At the DFT-r2SCAN level, interstitial Si (Si(i)) in beta-silicon carbide (net spin 0 μB at charge +4 and 1 μB at charge +3) (remark: depends on the cell's size; from an extrapolated curve; such barriers missed their lab check, and real ones can be far lower) shows a height of the crossing point above the initial-state minimum in the configuration coordinate diagram, electron capture at q = +4 of 0.84 eV.

According to DD-r2SCAN, the vacancy–Si complex (v(O)–Si(Hf)) in monoclinic hafnium oxide [P2_1/c] (on the O site with 3 Hf neighbours at a mean 2.08 Å, net spin 1 μB at charge +1 and 0 μB at charge 0, in a metastable form at charge 0) (remark: one charge is never the lowest (negative U); the host also self-traps holes; such barriers missed their lab check, and real ones can be far lower) has a height of the crossing point above the initial-state minimum in the configuration coordinate diagram, hole capture at q = 0 of 2.28 eV.

At the DFT-HSE06 level, the F–Fe complex (F(i)–Fe(Ga)) in hexagonal gallium nitride (net spin 3 μB at charge +1 and 4 μB at charge 0, in a metastable form at charge +1) (remark: the same atoms are lower as another defect; the pair isn't bound at some charges; one charge would lose its carrier to a band; from an extrapolated curve; such barriers missed their lab check, and real ones can be far lower) shows a height of the crossing point above the initial-state minimum in the configuration coordinate diagram, hole capture at q = 0 of 0.08 eV and a Marcus hole-capture barrier, q = 0 of 0.09 eV.